Simulation summary

Calculations on V migration by the vacancy mechanism in MoN (Pnma) (on Mo's site, paired with a vacancy of Mo, axes b < c < a) with optB86b-vdW on r2SCAN geometries (remark: not checked against measurements; the perfect host can distort, which makes this less sure; activation energies built on it missed their lab check) yield a migration barrier Em (∥ [010]) of 2.50 eV, an upper-bound migration barrier for diffusion in the (100) plane of 2.65 eV, an upper bound on the barrier to 3D long-range migration, Em of 3.09 eV and an energy of the highest solute–vacancy exchange transition state above the lowest-energy solute–vacancy pair of 2.36 eV.
Calculations on a recoiling Ga atom in GaN (P63mc, hexagonal) (wurtzite structure, bonded to 4 N, 192-atom cell at 0 K, kicked about 3° off [11-20], 33° from pointing at a bonded neighbour, on a line that passes 0.2 Å from the Ga atom 3.2 Å ahead) with r2SCAN molecular dynamics yield a maximum excursion d_max of the primary knock-on atom (PKA) following a recoil of 11.9 eV of 1.51 Å, a maximum excursion d_max of the primary knock-on atom (PKA) following a recoil of 14.3 eV of 1.62 Å, a maximum excursion d_max of the primary knock-on atom (PKA) following a recoil of 17.2 eV of 1.73 Å, a maximum excursion d_max of the primary knock-on atom (PKA) following a recoil of 20.6 eV of 1.82 Å, a maximum excursion d_max of the primary knock-on atom (PKA) following a recoil of 24.8 eV of 1.92 Å and a maximum excursion d_max of the primary knock-on atom (PKA) following a recoil of 29.7 eV of 2.01 Å.
With harmonic transition-state theory on rev-vdW-DF2, we obtain for Ta(CH3O)4(NH)* → Ta(CH3O)3(NH)* + CH3O* on the N-terminated ε-TaN(10-11) surface (remark: this method missed its lab check on barriers; the barrier may be too low, as DFT didn't follow the whole path) a log₁₀ of the forward rate constant kf (s⁻¹) at 200 °C of 12.3, a log₁₀ of the forward rate constant kf (s⁻¹) at 300 °C of 12.5, a log₁₀ of the forward rate constant kf (s⁻¹) at 400 °C of 12.6 and a common logarithm of the rate constant of the back reaction in s⁻¹ per site, at 300 °C and unit coverages of 1.5.
Calculations on an O atom (bonded to 3 In and 1 Ga; to 4 In and 1 Ga without the defect; 2.55 Å from the defect) at an O vacancy holding two H (charge +2; as one H on metal and a hydroxyl; the missing O was bonded to 3 In; nearest metals In at 2.1 Å, In at 2.1 Å, In at 2.2 Å, In at 3.0 Å and In at 3.5 Å) in a-InGaZnO (In:Ga:Zn = 4:1:1) with DFT (r2SCAN) (remark: not checked against measurements; a learned potential made the glass; the structure isn't a minimum in HSE06; without the cell's charged background, about 0.2 eV higher per unit of positive charge; with the core hole its sign may differ) yield an initial-state O 1s core-level shift (CLS) from the mean O binding energy in the defect-free film of 0.80 eV and an initial-state O 1s core-level binding energy shift relative to the same atom in the defect-free structure of 0.34 eV.
Calculations on gaseous GeH3(OSiMe3) (name: (trimethylsiloxy)germane) with G0W0@ωB97X-D3(BJ)//ωB97X-D3(BJ) yield a BE of occupied level 1 (levels counted from the highest, degeneracies grouped) of 10.3 eV, a BE of occupied level 2 (levels counted from the highest, degeneracies grouped) of 10.6 eV, a BE of occupied level 3 (levels counted from the highest, degeneracies grouped) of 11.8 eV, a BE of occupied level 4 (levels counted from the highest, degeneracies grouped) of 13.1 eV, a BE of occupied level 5 (levels counted from the highest, degeneracies grouped) of 13.2 eV and a BE of occupied level 6 (levels counted from the highest, degeneracies grouped) of 13.6 eV.
Calculations on the surface reaction CH2CHC* → CHCHC* + H* over θ-CuAl2(101) (Al/Cu termination) with harmonic transition-state theory on rev-vdW-DF2 (remark: this method missed its lab check on barriers; the surface itself rearranges) yield a log₁₀ of the forward rate constant kf (s⁻¹) at 200 °C of 2.6, a log₁₀ of the forward rate constant kf (s⁻¹) at 300 °C of 4.5, a log₁₀ of the forward rate constant kf (s⁻¹) at 400 °C of 5.8 and a common logarithm of the rate constant of the back reaction in s⁻¹ per site, at 300 °C and unit coverages of 4.4.
With PBE0-D3(BJ)//ωB97X-D3(BJ), we obtain for the product complex (PC) of the gas-phase ligand-exchange reaction ZrCl4 + Al(N(CH3)2)3 ⟶ Zr(N(CH3)2)Cl3 + Al(N(CH3)2)2Cl (singlet) (remark: not checked against measurements) a relative enthalpy ΔH at 298 K (isolated reactants taken as zero) of -194.1 kJ mol⁻¹.
Calculations on N on O's site with added H near the interface of amorphous Al2O3 on amorphous In3GaZn2O8 (2.4 Å into the amorphous In3GaZn2O8 from interface 1) with hybrid DFT (HSE06) (remark: one site in one model; includes a wider rearrangement of the stack; its depth differs with its charge; the passivant doesn't stay bonded at the defect; not checked against measurements) yield a H binding energy relative to interstitial H 5.3 Å into a-In3GaZn2O8, positive if bound, EF at the VBM of a-In3GaZn2O8 of -1.61 eV and a hydrogen binding energy with respect to interstitial H 5.3 Å into amorphous In3GaZn2O8 (positive = bound), Fermi level in the middle of the amorphous In3GaZn2O8 band gap of -1.61 eV.